At the r2SCAN level, TiAuIn (P6_3/mmc, hexagonal) shows an unscreened Drude plasma energy of 3.11 eV, a lowest bulk plasmon energy of 11.89 eV, an opaque-surface solar absorptance α_sol of 47 %, a visible transmittance T_vis at a film thickness of 10 nm of 24 % and an average interband contribution to Im(ε) in the 800–2500 nm range of 28.

According to r2SCAN, YCo4Al (P-6m2, hexagonal) has an unscreened Drude plasma energy of 4.24 eV, a lowest of the three principal unscreened plasma energies of 3.75 eV, a lowest bulk plasmon energy of 15.32 eV, a Q_LSP (−ε′/ε″) at 633 nm of 0.44, an opaque-surface solar absorptance α_sol of 34 % and a visible transmittance T_vis at a film thickness of 10 nm of 24 %.

According to r2SCAN, CaIn6Sn5 (Immm, orthorhombic) has an unscreened Drude plasma energy of 5.90 eV, a lowest of the three principal unscreened plasma energies of 5.49 eV, a lowest bulk plasmon energy of 12.00 eV, a Q_LSP (−ε′/ε″) at 633 nm of 1.2, an opaque-surface solar absorptance α_sol of 16 % and a visible transmittance T_vis at a film thickness of 10 nm of 11 %.

At the r2SCAN level, RhBi2 (P2_1/c, monoclinic) shows an unscreened Drude plasma energy of 2.14 eV, a lowest of the three principal unscreened plasma energies of 1.40 eV, a lowest bulk plasmon energy of 15.10 eV, an opaque-surface solar absorptance α_sol of 43 %, a visible transmittance T_vis at a film thickness of 10 nm of 14 % and a width of the photon-energy range with hyperbolic dispersion of 0.00 eV.